{"compound": "the reaction CH2OH* → HCHO* + H* on Ni/Si-terminated NiSi(111)", "method": "rev-vdW-DF2", "remark": "this method missed its lab check", "activation energy (Ea) relative to the adsorbed reactant state [eV]": 0.34}
{"compound": "amorphous Ga2O3 (a-Ga2O3)", "system": "O atom (bonded to 3 Ga; 2.43 Å from the defect) at interstitial H (charge -1; as H on metal; nearest metals Ga at 1.7 Å, Ga at 1.8 Å, Ga at 2.6 Å, Ga at 3.2 Å and Ga at 3.4 Å)", "method": "r2SCAN meta-GGA", "remark": "such values missed their lab check; a learned potential made the glass; usually not the lowest form at this charge", "electric quadrupole coupling constant C_Q of the O-17 nucleus [MHz]": 5.92, "asymmetry parameter of the nuclear quadrupole interaction": 0.50}
{"compound": "isolated neutral Si–Cs atom pair", "system": "lowest electronic state found, spin-unrestricted", "method": "scalar-relativistic ωB97M-V", "remark": "unlike r2SCAN's", "2M_S at R = 1.1 Å": 1, "2M_S at R = 2.4 Å": 1}
{"compound": "cyclo-C(CH2CH3)(O)CCHCHCH_ads at the Ru(10-15) surface", "method": "optB88-vdW//rev-vdW-DF2", "remark": "the same calculation in rev-vdW-DF2 missed its lab check", "reaction energy to form it from the gases CH4, H2O and H2 [eV]": 5.51}
{"compound": "a-HfO2 (6.7 OH/nm²)", "system": "reaction [C6H13S]* + Hf(NMe2)4 → NMe2* + [C6H13S]Hf(NMe2)3 (Hf(NMe2)4 = tetrakis(dimethylamido)hafnium) at a full inhibitor layer of hexanethiol (bound by HexSH + OH* → C6H13S* + H2O; 4.2 per nm²), less one molecule per cell,, 1.19 nm² cell", "method": "rev-vdW-DF2//r2SCAN+rVV10", "remark": "not checked against measurements; from a constrained structure, not a true saddle; one patch of a glass that a learned potential made; the constraint may raise the top", "ETS relative to the separated reactants [eV]": 0.77, "activation energy Ea referenced to the adsorbed state [eV]": 1.46}
{"compound": "hexagonal GaN", "system": "V(Ga)–F(i) pair, charge -1, spin 1/2, about C1 symmetry, nucleus: N with 3 Ga at 1.91 to 1.93 Å, with the most spin", "method": "r2SCAN on HSE06 geometries", "remark": "in a test radical the isotropic part was over 25% off the all-electron value", "¹⁴N Fermi contact hyperfine constant [MHz]": 59.9, "¹⁴N anisotropic hyperfine constant b (A∥ = a + 2b) [MHz]": 37.1}
{"compound": "diamond cubic Si", "space_group": "Fd-3m", "system": "Au on Si's site, net spin 2 μB at charge +1 and 1 μB at charge 0", "method": "DD-r2SCAN", "remark": "the spin is unsure", "(+/0) level relative to the valence band maximum [eV]": 0.27, "donor ionization energy (+/0) [eV]": 0.88, "experimental value": "Si (Fd-3m): defect level above the valence band 0.35 eV (for Au, donor level), defect level below the conduction band 0.77 eV (for Au, 300 K, donor)"}
{"compound": "a-InGaZnO4 (cooling rate 3 K/ps)", "system": "O atom (bonded to 2 Ga and 1 Zn; 3.35 Å from the defect) at interstitial H (charge -1; as a hydroxyl; nearest metals Ga at 2.4 Å, In at 2.5 Å, Zn at 2.6 Å, In at 2.6 Å and Ga at 3.5 Å)", "method": "LAK on r2SCAN geometries", "remark": "such values missed their lab check; a learned potential made the glass; metals trap two of the electrons, and in HSE06 such forms are almost never as stable as charge +1; includes a lasting rearrangement of the glass", "electric quadrupole coupling constant C_Q of the O-17 nucleus [MHz]": 3.77}
{"compound": "β-Si3N4(0001) with 6.0 OH and 6.0 NH per nm²", "system": "reaction N-H* + Hf(NMe2)4 → N-Hf(NMe2)3* + HNMe2 (Hf(NMe2)4 = tetrakis(dimethylamido)hafnium) at a full inhibitor layer of bis(dimethylamino)dimethylsilane (bound by SiMe2(NMe2)2 + H* → SiC4H12N* + C2H7N; 2.0 per nm²), 1.50 nm² cell, gas at 10 Pa", "method": "transition-state theory on r2SCAN+rVV10", "remark": "not checked against measurements; a surface atom is drawn up, over an unknown barrier; from a constrained structure, not a true saddle; other bonds change too; the slab has a lower form; with estimated vibrations", "log10 of the frequency factor for reaction of the adsorbed molecule in s⁻¹ at 250 °C": 12.4, "log10 of the first-order rate constant for reaction of the adsorbed species, in s⁻¹, at 250 °C": -35.0}
{"compound": "a-SiO2 (4.1 OH/nm²)", "system": "reaction O-[C4H12NSi]* + MoCp2H2 → O-MoH(C5H5)2* + [C4H12NSi]H (MoCp2H2 = bis(cyclopentadienyl)dihydridomolybdenum) at a full inhibitor layer of bis(dimethylamino)dimethylsilane (bound by SiMe2(NMe2)2 + H* → SiC4H12N* + C2H7N; 2.1 per nm²), 1.45 nm² cell", "method": "HSE06-D3(BJ)//r2SCAN+rVV10", "remark": "not checked against measurements; one patch of a glass that a learned potential made; the slab has a lower form", "reaction energy from the separated reactants to the adsorbed products [eV]": 0.93, "reaction energy including product desorption, relative to the separated reactants [eV]": 1.46}
{"compound": "isolated neutral F–Ni atom pair", "system": "lowest electronic state found, classical scattering by the repulsive part of the potential, by centre-of-mass energy", "method": "scalar-relativistic Hartree-Fock", "remark": "not checked against measurements", "cross section for momentum transfer at an energy of 100 eV [Å²]": 2.32, "cross section for momentum transfer at an energy of 300 eV [Å²]": 1.30, "cross section for momentum transfer at an energy of 1000 eV [Å²]": 0.632, "cross section for momentum transfer at an energy of 3000 eV [Å²]": 0.290}
{"compound": "monoanion [Ti(OH)4(H2O)]⁻ in water solution", "system": "trigonal bipyramidal, doublet", "method": "B3LYP-D4/C-PCM with no outer waters", "highest normal-mode frequency (harmonic) [1/cm]": 3832}
{"compound": "hexagonal LiPt", "space_group": "P-6m2, No. 187", "method": "RPBE", "remark": "not checked against measurements", "electron-phonon mass enhancement parameter λ": 0.207, "transport e-ph coupling strength in the a direction, λtr,a": 0.204, "λtr,c": 0.118, "ω_log [meV]": 14.3}
{"compound": "*Mo(CH2CHCHCH2) → *Mo + *CH2CHCHCH2 on Mo(110)", "method": "rev-vdW-DF2", "remark": "this method missed its lab check", "activation energy (Ea) relative to the adsorbed reactant state [eV]": 0.66}
{"compound": "tetragonal CuAl2", "space_group": "I4/mcm, No. 140", "system": "point defect Cr(Al), rich limits set by the pure elements or spontaneous vacancies, ignoring other compounds", "method": "PBEsol on r2SCAN geometries", "remark": "not checked against measurements", "dissolution energy of Cr from bulk Cr (Cu-rich) [eV]": 0.88, "dissolution energy of Cr from bulk Cr (Al-rich) [eV]": 1.14}
{"compound": "Pca2_1 Hf0.5Zr0.5O2 (011) slab in vacuum (3 cation layers)", "system": "polar axis c, Hf and Zr in alternate planes, bare, faces named by its polarization as cut", "method": "r2SCAN+rVV10", "remark": "this method missed its lab check; the film left that phase as it relaxed, and what it became depends on the search", "Δd_1,2/d_bulk (cation layers counted from the positive-polarization face) [%]": -0.2, "Δd_2,3/d_bulk (cation layers counted from the positive-polarization face) [%]": -12.1}
{"compound": "gaseous SnF2(NH2)⁻", "system": "singlet, anion of: amidodifluorotin", "method": "ωB97X-D3(BJ)", "minimum Sn–F distance between central atom and ligand [Å]": 2.015, "largest Sn–F separation between centre and ligand [Å]": 2.028, "R_Sn–N [Å]": 2.105, "∠F–Sn–F [degrees]": 95, "F-Sn-N bond angle (min.) [degrees]": 91, "maximum F–Sn–N valence angle [degrees]": 96}
{"compound": "fluorinated α-Al2O3(0001), with 15.3 F per nm²", "system": "reaction Al* + F* + H(Me2amd)(g) → Al(Me2amd)* + HF(g) (Me2amd = N,N'-dimethylacetamidinate) at a top Al atom (originally bonded to 3 O and 3 F), 1.37 nm² cell", "method": "HSE06-D3(BJ)//r2SCAN+rVV10", "remark": "not checked against measurements", "reaction energy of ligand uptake [eV]": 2.04}
{"compound": "cubic Cu", "space_group": "Fm-3m, No. 225", "system": "foreign Mo atom on the (100) crystal face, unreconstructed, with the step along [011], on the vicinal (9 -1 1) surface with terraces 11.4 Å wide, one Mo per 7.6 Å of step, with Mo attached to the step as an adatom", "method": "RPBE on rescaled PBEsol geometries", "remark": "relaxed with another moment than this method's", "μ(Mo) [μB]": 3.2}
{"compound": "SiO2 on (001)-oriented Si (structure model 2)", "system": "Si dangling bond (backed by three Si, a model of the Pb1 centre) near the interface, 1.1 Å into the Si from interface 2", "method": "HSE06 hybrid DFT", "remark": "one site in one model; this method failed its lab check", "+1/0 trap level above the silicon valence band edge [eV]": 0.06, "thermodynamic transition level (+1/0), energy below the conduction band minimum of Si [eV]": 1.07, "+1/0 trap level above the valence band edge of amorphous SiO2 [eV]": 3.79, "EC − Et (+1/0, a-SiO2) [eV]": 3.68, "0/-1 trap level above the silicon valence band edge [eV]": 1.12, "thermodynamic transition level (0/-1), energy below the conduction band minimum of Si [eV]": 0.01}
{"compound": "wurtzite GaN with In on 33.3% of the cation sites", "system": "stress-free, one quasi-random Ga32In16N48 cell, uniform polarization reversal through the layered hexagonal structure", "method": "HSE06 on r2SCAN+rVV10 geometries", "calculated electronic band gap (at the transition state) [eV]": 1.94}
{"compound": "amorphous oxide with a metal composition of In:Ga:Zn = 5:1:3", "system": "O atom (bonded to 4 In at 2.18 to 2.33 Å), defect-free, quenched sample 4", "method": "LAK on r2SCAN geometries", "remark": "such values missed their lab check; a learned potential made the glass", "electric quadrupole coupling constant C_Q of the O-17 nucleus [MHz]": 1.98}
{"compound": "NH-covered Si-terminated NbSi2(10-12)", "system": "1.53 nm² cell", "method": "RPBE//rev-vdW-DF2", "remark": "not checked against measurements", "mean energy of formation per adsorbate from NH3(g) and H2(g) at 0.7 per nm² [eV]": -0.51}